DFT results

When monoclinic Cd3ZnS3Se (No. 6) is calculated with mBJ, the conduction-band effective mass is 0.23 m_0.
When monoclinic SrZnSeO5 (No. 15) is calculated with r2SCAN+D3(BJ)-ATM, the conduction-band effective mass is 0.37 m_0.
When trigonal Mg3HgS2Te2 (No. 156) is calculated with OFR2, the conduction-band effective mass is 0.16 m_0.
We ran LDA on SrPtSeO6 (P312) and found that its conduction-band effective mass is 1.53 m_0.
When NbIrPb (F-43m) is calculated with GGA-PBEsol, the conduction-band effective mass is 0.24 m_0.
When cubic LiNbIrTl (No. 216) is calculated with mBJ, the conduction-band effective mass is 0.34 m_0.
When monoclinic KRbLaYTe4 (No. 10) is calculated with LDA (remark: doubtful), the conduction-band effective mass is 0.45 m_0.
When MgAg2GeSSe3 (Cm) is calculated with HSE06, the conduction-band effective mass is 0.17 m_0.
We ran SCAN+rVV10 on rhombohedral ZrSn2S6 (No. 148) and found that its conduction-band effective mass is 0.52 m_0.
When MgY2GeO6 (R-3) is calculated with GGA-PBEsol, the conduction-band effective mass is 0.52 m_0.
When tetragonal Tl2MnSnSe4 (No. 121) is calculated with GGA-PBEsol, the conduction-band effective mass is 0.38 m_0.
We ran r²SCAN on orthorhombic Zn2SiO4 (No. 55) and found that its conduction-band effective mass is 0.30 m_0.
When cubic LaFeF6 (No. 225) is calculated with GGA-PBEsol (remark: doubtful), the conduction-band effective mass is 5.05 m_0.
We ran TASK on Ca2WSe5 (C2) and found that its conduction-band effective mass is 1.54 m_0.
When trigonal AlSiO3 (No. 162) is calculated with r²SCAN (remark: doubtful), the conduction-band effective mass is 2.42 m_0.
When CdHg2ZnTe4 (P3m1) is calculated with v2-sregTM (remark: doubtful: the gap is so narrow that the bands may be inverted), the conduction-band effective mass is 0.03 m_0.